Simulation summary

| Compound | Case | Theory | Remark | Quadrupole coupling C_Q of ⁷¹Ga [MHz] |
|---|---|---|---|---|
| amorphous Ga-Zn oxide (Ga:Zn = 5:1) | Ga atom (bonded to 5 O; 3.92 Å from the defect) at an O vacancy (charge +2; the missing O was bonded to 2 Ga and 1 Zn; nearest metals Ga at 2.1 Å, Ga at 2.5 Å, Zn at 2.6 Å, Ga at 2.9 Å and Ga at 3.3 Å) | LAK on r²SCAN geometries | such values missed their lab check; a learned potential made the glass; includes a lasting rearrangement of the glass; the sign means little, as η is near 1 | 7.9 |